First-principles data

- Sn2SeBrCl (P2/c, #13): r2SCAN+rVV10 shifted to the HSE06 gap calculated absorption onset relative to the band gap 0.39 eV, photon energy hν at the 10 per micron onset of direct absorption 2.55 eV, absorption coefficient at 589 nm from direct transitions 2.2 per μm, ideal solar cell efficiency for a 0.5 μm thick absorber with direct absorption only 19.9 %
- RbIrCl6 (R-3m, #166): r2SCAN+rVV10 shifted to the HSE06 gap calculated absorption onset relative to the band gap 0.10 eV, photon energy hν at the 10 per micron onset of direct absorption 1.27 eV, absorption coefficient at 589 nm from direct transitions 40 per μm, ideal solar cell efficiency for a 0.5 μm thick absorber with direct absorption only 26.8 %
- BiCrGeO6 (P42nm, #102): r2SCAN+U shifted to the HSE06 gap calculated absorption onset relative to the band gap 0.90 eV, photon energy hν at the 10 per micron onset of direct absorption 3.40 eV, absorption coefficient at 589 nm from direct transitions 0.14 per μm, ideal solar cell efficiency for a 0.5 μm thick absorber with direct absorption only 8.9 %
- CaYBiSe4 (P2/m, #10): r2SCAN+rVV10 shifted to the HSE06 gap calculated absorption onset relative to the band gap 1.09 eV, photon energy hν at the 10 per micron onset of direct absorption 3.30 eV, absorption coefficient at 589 nm from direct transitions 0.0093 per μm, ideal solar cell efficiency for a 0.5 μm thick absorber with direct absorption only 4.9 %
- Cs4MnSb2Br12 (R-3m, #166): r2SCAN+U+rVV10 shifted to the HSE06 gap calculated absorption onset relative to the band gap 0.41 eV, photon energy hν at the 10 per micron onset of direct absorption 3.34 eV, absorption coefficient at 589 nm from direct transitions 0.00 per μm, ideal solar cell efficiency for a 0.5 μm thick absorber with direct absorption only 3.9 %
- TlCuPuS3 (Cmcm): r2SCAN shifted to the HSE06 gap calculated absorption onset relative to the band gap 0.73 eV, photon energy hν at the 10 per micron onset of direct absorption 1.81 eV, absorption coefficient at 589 nm from direct transitions 21 per μm, ideal solar cell efficiency for a 0.5 μm thick absorber with direct absorption only 14.1 %
- HgInSeI (P3m1, #156): r2SCAN+rVV10 shifted to the HSE06 gap calculated absorption onset relative to the band gap 0.11 eV, photon energy hν at the 10 per micron onset of direct absorption 2.83 eV, absorption coefficient at 589 nm from direct transitions 3.4 per μm, ideal solar cell efficiency for a 0.5 μm thick absorber with direct absorption only 28.2 %
- ZrHTeCl (R3m): r2SCAN+rVV10 shifted to the HSE06 gap calculated absorption onset relative to the band gap 0.33 eV, photon energy hν at the 10 per micron onset of direct absorption 2.56 eV, absorption coefficient at 589 nm from direct transitions 0.00 per μm, ideal solar cell efficiency for a 0.5 μm thick absorber with direct absorption only 10.7 %
- Sr2Ca2As2O (I4/mmm): r2SCAN+rVV10 shifted to the HSE06 gap calculated absorption onset relative to the band gap 0.04 eV, photon energy hν at the 10 per micron onset of direct absorption 2.87 eV, absorption coefficient at 589 nm from direct transitions 4.3 per μm, ideal solar cell efficiency for a 0.5 μm thick absorber with direct absorption only 26.2 %
- KCu2VBr8 (P-1, #2): r2SCAN+rVV10 shifted to the HSE06 gap calculated absorption onset relative to the band gap 0.07 eV, photon energy hν at the 10 per micron onset of direct absorption 0.74 eV, absorption coefficient at 589 nm from direct transitions 14 per μm, ideal solar cell efficiency for a 0.5 μm thick absorber with direct absorption only 16.7 %
- K3P (P63/mmc, #194): r2SCAN+rVV10 shifted to the HSE06 gap calculated absorption onset relative to the band gap 0.14 eV, photon energy hν at the 10 per micron onset of direct absorption 1.93 eV, absorption coefficient at 589 nm from direct transitions 12 per μm, ideal solar cell efficiency for a 0.5 μm thick absorber with direct absorption only 25.9 %
- Ba4P3 (Pbam, #55): r2SCAN+rVV10 shifted to the HSE06 gap calculated absorption onset relative to the band gap 0.46 eV, photon energy hν at the 10 per micron onset of direct absorption 2.32 eV, absorption coefficient at 589 nm from direct transitions 3.4 per μm, ideal solar cell efficiency for a 0.5 μm thick absorber with direct absorption only 19.3 %
- Ba4Cu2O7 (P21/c, #14): r2SCAN shifted to the HSE06 gap calculated absorption onset relative to the band gap 0.03 eV, photon energy hν at the 10 per micron onset of direct absorption 2.47 eV, absorption coefficient at 589 nm from direct transitions 0.00 per μm, ideal solar cell efficiency for a 0.5 μm thick absorber with direct absorption only 17.8 %
- Fr2Sr2BiSb (P4mm, #99): r2SCAN+rVV10 shifted to the HSE06 gap calculated absorption onset relative to the band gap 0.47 eV, photon energy hν at the 10 per micron onset of direct absorption 2.14 eV, absorption coefficient at 589 nm from direct transitions 8.0 per μm, ideal solar cell efficiency for a 0.5 μm thick absorber with direct absorption only 20.1 %
- Cs2OsCl6 (I4/mmm): r2SCAN+rVV10 shifted to the HSE06 gap calculated absorption onset relative to the band gap 0.08 eV, photon energy hν at the 10 per micron onset of direct absorption 1.79 eV, absorption coefficient at 589 nm from direct transitions 0.043 per μm, ideal solar cell efficiency for a 0.5 μm thick absorber with direct absorption only 14.4 %
- LiCa2YSe4 (P2/m, #10): r2SCAN shifted to the HSE06 gap calculated absorption onset relative to the band gap 1.26 eV, photon energy hν at the 10 per micron onset of direct absorption 3.55 eV, absorption coefficient at 589 nm from direct transitions 0.00 per μm, ideal solar cell efficiency for a 0.5 μm thick absorber with direct absorption only 2.9 %
- Sr6Bi2AsN (P21/c, #14): r2SCAN shifted to the HSE06 gap with spin–orbit coupling calculated absorption onset relative to the band gap 0.00 eV, photon energy hν at the 10 per micron onset of direct absorption 1.91 eV, absorption coefficient at 589 nm from direct transitions 16 per μm, ideal solar cell efficiency for a 0.5 μm thick absorber with direct absorption only 23.8 %
- LiPb2SbTe4 (P2/m, #10): r2SCAN+rVV10 shifted to the HSE06 gap calculated absorption onset relative to the band gap 0.28 eV, photon energy hν at the 10 per micron onset of direct absorption 0.94 eV, absorption coefficient at 589 nm from direct transitions 100 per μm, ideal solar cell efficiency for a 0.5 μm thick absorber with direct absorption only 1.3 %
- Na2CeBr6 (R-3, #148): r2SCAN+rVV10 shifted to the HSE06 gap calculated absorption onset relative to the band gap 0.25 eV, photon energy hν at the 10 per micron onset of direct absorption 3.00 eV, absorption coefficient at 589 nm from direct transitions 0.00 per μm, ideal solar cell efficiency for a 0.5 μm thick absorber with direct absorption only 5.4 %
- InPaV2O8 (I-4, #82): r2SCAN shifted to the HSE06 gap calculated absorption onset relative to the band gap 0.22 eV, photon energy hν at the 10 per micron onset of direct absorption 2.56 eV, absorption coefficient at 589 nm from direct transitions 0.00 per μm, ideal solar cell efficiency for a 0.5 μm thick absorber with direct absorption only 14.1 %
- Sr2GeP2 (P21/c, #14): r2SCAN+rVV10 shifted to the HSE06 gap calculated absorption onset relative to the band gap 0.37 eV, photon energy hν at the 10 per micron onset of direct absorption 1.71 eV, ideal solar cell efficiency for a 0.5 μm thick absorber with direct absorption only 22.7 %
- C12H18MoS6 (P-1, #2): r2SCAN+rVV10 shifted to the HSE06 gap calculated absorption onset relative to the band gap 0.04 eV, photon energy hν at the 10 per micron onset of direct absorption 2.02 eV, ideal solar cell efficiency for a 0.5 μm thick absorber with direct absorption only 27.5 %
- Fr2KGa9 (I-4m2): r2SCAN shifted to the HSE06 gap calculated absorption onset relative to the band gap 0.20 eV, photon energy hν at the 10 per micron onset of direct absorption 0.93 eV, absorption coefficient at 589 nm from direct transitions 63 per μm, ideal solar cell efficiency for a 0.5 μm thick absorber with direct absorption only 13.6 %
- BaZrSe2S (P4/mmm, #123): r2SCAN+rVV10 shifted to the HSE06 gap calculated absorption onset relative to the band gap 0.48 eV, photon energy hν at the 10 per micron onset of direct absorption 1.75 eV, absorption coefficient at 589 nm from direct transitions 19 per μm, ideal solar cell efficiency for a 0.5 μm thick absorber with direct absorption only 17.5 %